PW6B95-D3(BJ)//ωB97X-D3(BJ) gives an intermediate minimum on the potential energy surface for the gas-phase ligand exchange ReCl5 + AlH(CH3)2 → ReHCl4 + Al(CH3)2Cl (triplet, with both the old and the new bonds, off the path) (remark: not checked against measurements; strong spin-orbit coupling is left out) a relative enthalpy ΔH at 298 K (isolated reactants taken as zero) of -165.7 kJ/mol.
r2SCAN+rVV10 predicts that the band of the antisymmetric deformation of CH3 bonded to N (mixed with the antisymmetric deformation of CH3 bonded to Si; the 2nd highest in wavenumber of 3 such; 2 modes per cell) at the reacting site after the step SiMe3(NMe2) → SiMe3* + NMe2* on Ru(0001) with hcp-site O at one-quarter-monolayer coverage in a (2×2) arrangement (1.0 nm² surface cell) (remark: such values missed their lab check in r2SCAN+rVV10; the product may have lower forms) has an intensity-weighted average harmonic wavenumber of 1470 1/cm and a harmonic wavenumber with deuterium substituted for hydrogen of 1063 1/cm.
r2SCAN predicts that an In atom (bonded to 6 O; 3.64 Å from the defect) at an O vacancy (charge 0; the missing O was bonded to 2 In and 1 Ga; nearest metals Ga at 1.6 Å, In at 2.0 Å, In at 2.3 Å, In at 3.6 Å and In at 3.7 Å) in amorphous In-Ga oxide (In:Ga = 1:1) (remark: not checked against measurements; a learned potential made the glass; with the core hole its sign may differ) has an In 1s BE shift (initial state only) vs. mean In BE of the defect-free film of 0.25 eV and an initial-state chemical shift of the In 1s XPS binding energy from the same atom's defect-free value of 0.04 eV.
rev-vdW-DF2 predicts that the transition state for diffusion of B into the Si-terminated ZrSi2(021) surface (axes c < a < b, 1.6 B atoms/nm², between its most stable site up to 2.58 Å deep and that 2.58 to 5.16 Å deep) (remark: the saddle leads to a state with a displaced host atom) has a lower frequency of the two B modes orthogonal to the reaction coordinate in a rigid host of 445 1/cm and an upper transverse-mode frequency of boron in the rigid-lattice approximation of 532 1/cm.
PBEsol on r2SCAN geometries gives Bi at an interstitial site in Ta4N5 (space group I4/m) (remark: not checked against measurements; it pushes an atom of Ta off its site) a heat of solution of Bi from bulk bismuth of 7.62 eV.
harmonic transition-state theory on optB88-vdW//rev-vdW-DF2 gives the reaction Al(C2H5)3* + CuI* → Al(C2H5)3I* + Cu* on Al/Cu-terminated η2-CuAl(001) (axes b < c < a) (remark: the same calculation in rev-vdW-DF2 missed its lab check on barriers; only an estimate, as no saddle converged) a log10 of the forward reaction rate per site in s⁻¹ at unit coverages and 200 °C of 6.9, a log10 of the forward reaction rate per site in s⁻¹ at unit coverages and 300 °C of 7.8, a log10 of the forward reaction rate per site in s⁻¹ at unit coverages and 400 °C of 8.5 and a log10 of the reverse rate constant in s⁻¹ at 300 °C, per site at unit coverages of 12.4.
CCSD(T)//ωB97X-D3(BJ) predicts that the gas-phase ligand exchange RuOF4 + SiH2Cl2 → RuOClF3 + SiH2ClF (remark: not checked against measurements; DFT didn't confirm the whole path; a lower saddle may exist; its basis overbinds saddles with such heavy atoms, so the barrier is probably too low) has a singlet TS enthalpy at 298 K with respect to the isolated reactants (step 2 of 2) of 17.0 kJ/mol.
LC-ωPBE-D3(BJ)/SMD//B3LYP-D4 predicts that the aqueous cleavage of the Si-O bond of Si(OSiH3)(OH)2-OH (a cluster model of SiO2) by H2F3⁻ (3 further explicit waters, etchant at 1 mol/L, associative path) (remark: this method missed its lab check) has a largest free energy barrier at 25 °C measured from the reactants or any preceding minimum of 55.5 kJ/mol and a log10 of the reaction rate per bond in 1/s from the Eyring equation at 25 °C with 1 M etchant of 3.1.
PBEsol on HSE06 geometries predicts that a complex of a Ta substitutional on Hf and an Y substitutional on Zr in HfZrO4 (space group Pc) (polar orthorhombic phase, Hf and Zr in alternate (001) planes, charge -1, spin 1/2, about C1 symmetry, nucleus: Ta with 7 O at 1.95 to 2.29 Å, part of the defect and with the most spin) has a spin-up minus spin-down electron count in the atom's Voronoi cell of 0.542 electrons.
RPBE//r2SCAN+rVV10 predicts that the reaction 1/2 Cl2(g) → Cl(surface) on initially clean Au(111) after adsorption of 1.1 Cl atoms per nm² (0.87 nm² supercell) (remark: r2SCAN+rVV10 missed its lab check) has an average reaction energy from zero to this coverage of -0.55 eV.
r2SCAN with a full core hole predicts that an O atom (neighbours In at 2.06 Å (which has 5 O), In at 2.09 Å (6 O), In at 2.09 Å (6 O); 2.95 Å from the defect) at an O vacancy (charge 0; the missing O was bonded to 4 In; nearest metals In at 1.7 Å, In at 2.0 Å, In at 2.5 Å, In at 2.9 Å and Zn at 3.7 Å) in amorphous In-Ga-Zn oxide (In:Ga:Zn = 10:1:1) (1 eV broadening, energy scale calibrated to ZnO's measured peak) (remark: such values missed their lab check; a learned potential made the glass) has an O K-edge absorption onset at a cross section of 0.25 Mb of 531.39 eV, a spectral centroid Ec of the oxygen K-edge absorption in the range 528 to 548 eV of 538.04 eV, an oxygen K-edge absorption peak energy (1st of 3 peaks) of 533.9 eV, a position of the 2nd of 3 oxygen K-edge absorption peaks of 537.1 eV and an O K-edge photoabsorption peak location (no. 3 of 3) of 542.2 eV.
HSE06 predicts that a complex of a Be substitutional on Ga and a vacancy on the N sublattice in wurtzite GaN (space group P6_3mc) (total magnetic moment 0 μB for q = +2 and 1 μB for q = +1) (remark: one charge is never the lowest (negative U); such barriers missed their lab check, and real ones can be far lower) has an Eb (Marcus), electron capture, q = +2 of 0.29 eV, a ΔEb for hole capture, q = +1 (classical, from potential energy curves along the configuration coordinate) of 0.01 eV and a hole capture barrier from Marcus theory (initial charge state +1) of 0.01 eV.
HSE06 predicts that V_O in amorphous In-Ge-O (In:Ge = 5:1 at. ratio) (mean of 6 O sites, each with 2 In + 1 Ge nearest neighbours, EF = CBM, against ½O2) (remark: a learned potential made the glass; not checked against measurements; some of its traps are shallow in r2SCAN, and may ionise in a larger cell; at some sites another trap is over 1 eV lower) has a charged-state formation energy (q = 0) of 2.96 eV.
HSE06-D3(BJ)//r2SCAN+rVV10 predicts that the etch step (*O)SiF(CH3)2 + HF(g) + H2O(g) → *OH + H2O(g) + SiF2(CH3)2(g) (HF breaking the last Si-O back bond, with H2O as the proton's relay) on α-cristobalite SiO2(101) with 4.9 single silanols per nm² (1.63 nm² cell) has a computed thin-slab energy gap before the reaction step, taking surface states into account of 7.29 eV, a HOMO level of the slab before the etch step (E_vac = 0) of -8.41 eV, a slab LUMO energy vs. vacuum before the reaction step of -1.11 eV, a computed thin-slab E_gap incl. surface states after reaction and desorption of any volatile product of 7.76 eV, a highest occupied energy level of the slab relative to vacuum after the reaction step and removal of any gaseous product of -9.21 eV and an E_LUMO of the reacted slab (E_vac = 0, any gas product removed) of -1.45 eV.
harmonic transition-state theory on RPBE//rev-vdW-DF2 predicts that the dissociation of adsorbed NH3 into NH2* and H* on Rh(111) bearing 1.3 hexafluoroacetylacetonate per nm² (1.57 nm² cell, hfac: hexafluoroacetylacetonate) has a 200 °C forward rate constant, log10(k/s⁻¹) of -3.5, a 300 °C forward rate constant, log10(k/s⁻¹) of -0.6, a 400 °C forward rate constant, log10(k/s⁻¹) of 1.5 and a log10 of the reverse rate constant in s⁻¹ at 300 °C, per site at unit coverages of 3.8.
HSE06 ΔSCF on r2SCAN geometries gives a Ga atom (with a share of the trapped electrons; neighbours O at 1.91, 1.92 and 1.95 Å; nearest metal In at 2.66 Å; 1.57 Å from the defect) at an O vacancy holding one H (charge -1; as H on metal; the missing O was bonded to 1 In and 2 Ga; nearest metals Ga at 1.6 Å, In at 1.7 Å, Ga at 2.2 Å, Ga at 3.3 Å and In at 3.4 Å) in amorphous In-Ga mixed oxide with a molar In-to-Ga ratio of 1:5 (remark: not checked against measurements; a learned potential made the glass; metals trap two of the electrons, and in HSE06 such forms are almost never as stable as charge +1; includes a lasting rearrangement of the glass; without the cell's charged background, about 0.2 eV higher per unit of positive charge) a Ga 2p chemical shift in binding energy, referenced to the average of all Ga sites in the defect-free film of -0.47 eV.
r2SCAN+rVV10//rev-vdW-DF2 predicts that the reaction TiCpCl3* → Ti(cyclo[CCHCHCHCH])Cl3* + H* on Al-terminated Al3Ti(110) precovered with 8.6 Cl per nm² (supercell area of 1.4 nm²) (remark: the same calculation in rev-vdW-DF2 missed its lab check on clean surfaces' barriers; the surface itself rearranges; an adsorbed state may be short-lived; the layer rearranges into a higher form than its reference, and a lower one may exist; may include a further rebuilding of the surface; the layer is metastable) has an energy barrier for the surface reaction from the adsorbed initial state of 2.08 eV.
r2SCAN predicts that WC (space group P-6m2) (structure type WC, compressive load ∥ [10-10], other σij = 0) (remark: past the first instability in r2SCAN) has a transverse strain ε_[-12-10] under an applied compressive strain of 16% of 10.4 %, a transverse strain ε_[-12-10] under an applied compressive strain of 17% of 12.1 % and a transverse strain ε_[-12-10] under an applied compressive strain of 18% of 14.7 %.
r2SCAN ΔSCF on r2SCAN+rVV10 geometries gives a C atom (bonded to 3 H and C) of intact adsorbed BuSH on clean m-ZrO2(-111) (adsorption density 0.75 nm⁻²) (remark: not checked against measurements; at best metastable, as a reacted form is lower) a core-level C 1s binding-energy shift (relative to C bonded to 3 H and C in gaseous BuSH) of -0.94 eV, an initial-state part of the C 1s shift (relative to C bonded to 3 H and C in gaseous BuSH) of 0.01 eV and a final-state (screening) part of the C 1s shift (relative to C bonded to 3 H and C in gaseous BuSH) of -0.95 eV.
r2SCAN+rVV10//rev-vdW-DF2 gives adsorbed AlF3 on Al-terminated Ni2Al3(10-11) (remark: the same calculation in rev-vdW-DF2 missed its lab check on binding energies) a Gibbs adsorption energy within the harmonic approximation at 200 °C and 10 Pa of -1.57 eV, a Gibbs adsorption energy within the harmonic approximation at 300 °C and 10 Pa of -1.31 eV and a Gibbs adsorption energy within the harmonic approximation at 400 °C and 10 Pa of -1.06 eV.
r2SCAN+rVV10//rev-vdW-DF2 predicts that I atom adsorbed on the Pt(111) surface (remark: the same calculation in rev-vdW-DF2 missed its lab check) has an adsorption energy, with more negative values meaning stronger binding of -3.25 eV and a formation energy referenced to gas-phase HI and H2 of -2.16 eV.
HSE06 gives a Mo substitutional on Ge in rutile GeO2 (charge 0, spin 1, about D2h symmetry, nucleus: Ge with 6 O at 1.88 to 1.90 Å, 3.45 Å from the atom with the most spin, mean of 4 alike) (remark: the isotropic part lacks core polarization) a ⁷³Ge Fermi contact hyperfine interaction of -4.92 MHz and an anisotropic ⁷³Ge hyperfine coupling constant b (A∥ = a + 2b) of -0.18 MHz.
r2SCAN-D4/SMD//B3LYP-D4 predicts that the wet-etch step in which aqueous OH⁻ breaks the Cd-S bond of the CdS cluster model Cd(OH)(H2O)2-SH (microsolvated by 3 additional H2O, c(etchant) = 1 mol/L, bond hydrolysis) (remark: this method missed its lab check; includes the metal's uptake of water; the metal may hold too few waters) has a relative Gibbs energy of the pre-reactive complex (25 °C, separated reactants as zero) of -26.1 kJ/mol, a transition-state free energy relative to infinitely separated reactants at 25 °C (Cd–O bond forms as Cd–S bond breaks) of 35.5 kJ/mol and a Gibbs free energy of the product complex relative to the separated reactants at 25 °C of 30.7 kJ/mol.
PBEsol on r2SCAN geometries predicts that vacancy-assisted Nb migration in TaSi2 (space group P6_222) (on the Ta sublattice, in a pair with one Ta vacancy) (remark: not checked against measurements) has a solute–vacancy binding enthalpy at 0 K (positive when the pair is bound) of 0.00 eV.
r2SCAN gives a Zn atom (bonded to 4 O; 2.32 Å from the defect) at interstitial H (charge +1; as a hydroxyl; nearest metals Zn at 2.3 Å, Zn at 2.4 Å, In at 2.6 Å, In at 2.8 Å and In at 2.9 Å) in amorphous In-Zn oxide (In:Zn = 1:3) (remark: not checked against measurements; a learned potential made the glass; without the cell's charged background, about 0.2 eV higher per unit of positive charge; with the core hole its sign may differ) a Zn 1s BE shift (initial state only) vs. mean Zn BE of the defect-free film of -0.18 eV and an initial-state chemical shift of the Zn 1s XPS binding energy from the same atom's defect-free value of 0.29 eV.
DD-r2SCAN + one-dimensional multiphonon theory with HSE06 coupling predicts that Sb on Hf's site in HfSiO4 (space group I41/amd) (net spin 1 μB at charge -2 and 0 μB at charge -3) (remark: one charge is never the lowest (negative U); a lower electronic state was found; one vibration describes it poorly; the repulsion is overstated; such values missed their lab check badly, and real capture can be far faster) has a direct multiphonon-emission cross section for conduction-band electron capture at room temperature, q = -2 of 2.1e-24 cm².
PBEsol on r2SCAN geometries gives a Li substitutional on Ir in IrSi (space group Pnma) (remark: not checked against measurements) a heat of solution of lithium (references: bulk Li and bulk Ir) of 0.52 eV.
HSE06 gives a complex of a Ga-on-As antisite defect and a Si substitutional on As in zinc-blende GaAs (charge 0, spin 1/2, about C1 symmetry, nucleus: As with 4 Ga at 2.45 to 2.47 Å, 4.04 Å from the atom with the most spin) (remark: sensitive to the k-mesh; the isotropic part lacks core polarization; in a test radical the isotropic part was over 25% off the all-electron value) a Fermi contact hyperfine constant of ⁷⁵As of 31.9 MHz and a ⁷⁵As anisotropic HFCC (A∥ − A_iso)/2 of 23.1 MHz.
r2SCAN ΔSCF on r2SCAN+rVV10 geometries gives a Cl atom (in Cl5H5HfN3Si2; bonded to Si; Cl-Si 2.04 Å; one of 4 alike) of the adsorbed product of the step Hf-N-H* + Si2Cl6 → Hf-N-Si(SiCl3)Cl2* + HCl (earlier: HfCl4 binds at N-H and loses Cl as HCl, then NH3 replaces the grafted group's Cl with NH2, releasing HCl (three times); SiCl3 = trichlorosilyl) on β-Si3N4(0001) slab terminated by 6.0 NH2 and 6.0 NH per square nanometer of surface (adsorption density 0.67 nm⁻²) (remark: its lab check passed, but had no case like this; the product may have lower forms) a BE(Cl 2p3/2) relative to E_vac of the surface prior to adsorption (single-line experimental calibration) of 203.37 eV.
harmonic transition-state theory on RPBE//rev-vdW-DF2 predicts that the reaction Hf(NH3)I4* → HfI4* + NH3* on Hf/N-terminated HfN(100) (remark: only an estimate, as no saddle converged) has a 200 °C forward rate constant, log10(k/s⁻¹) of 8.2, a 300 °C forward rate constant, log10(k/s⁻¹) of 9.3, a 400 °C forward rate constant, log10(k/s⁻¹) of 10.1 and a log10 of the reverse rate constant in s⁻¹ at 300 °C, per site at unit coverages of 8.8.
r2SCAN on HSE06 geometries gives interstitial Si in 3C-SiC (space group F-43m) (3C polytype, charge +2, spin 1, about C3v symmetry, nucleus: Si with 4 C at 1.81 to 2.00 Å and 1 Si at 2.40 Å, 2.4 Å from the atom with the most spin, mean of 3 alike) (remark: the ground state is unsure; the cell is far too small for this state) a spin-up minus spin-down electron count in the atom's Voronoi cell of 0.045 electrons.
r2SCAN predicts that a complex of a Hf substitutional on Ga and an In substitutional on Ga in beta-Ga2O3 (charge +1, on the Ga site with 6 O at 1.94 to 2.07 Å, atom: Hf with 6 O at 2.01 to 2.15 Å, part of the defect) has a net Bader charge on Hf in the ground state of 2.65 e.